DFT results

DFT-r2SCAN predicts that diffusion of interstitial aluminum in zinc monoselenide in #216 (zinc-blende, 3+ charge state) (remark: In r2SCAN a form with the displaced host atom further from the guest, or the host further rearranged, lies up to 0.2 eV below the lowest compact form) has a 3D migration barrier of 1.51 eV.